TiTaFeRu in P4mm
functional: r2SCAN
magnetisation μ_0M: 0.18 T
Fermi-level spin polarization: 50 %

RbLaMgTe3 in Cmcm
functional: r²SCAN+rVV10
hole mass along the a-axis: 0.44 m0
effective mass of holes in the b direction: 1.9 m0
c-axis hole effective mass: 21 m0